Simulation summary

crystal  system  theory  result
clean Cu(110) + 8.4 N/nm²  recoil ejection of N from the surface, 6.308 eV N recoil perpendicular to and away from the surface, outermost site, 4 N–Cu surface bonds, cell area 0.72 nm², 0 K, one run  r2SCAN molecular dynamics  magnetic moment within the N's atomic spheres (at 81.39 fs) 1.91 μB
TiN(111), with a full layer of O in the places of the next N  recoil ejection of N from the surface, 18.31 eV N recoil perpendicular to and away from the surface, site 2.18 Å below the outermost atom, 6 N–Ti surface bonds, cell area 0.93 nm², 0 K, one run  r2SCAN molecular dynamics  magnetic moment within the N's atomic spheres (at 3.46 fs) 0.00 μB; magnetic moment within the N's atomic spheres (at 7.37 fs) 0.00 μB; magnetic moment within the N's atomic spheres (at 11.29 fs) 0.00 μB; magnetic moment within the N's atomic spheres (at 16.64 fs) 0.00 μB; magnetic moment within the N's atomic spheres (at 22.4 fs) 0.00 μB; magnetic moment within the N's atomic spheres (at 28.17 fs) 1.00 μB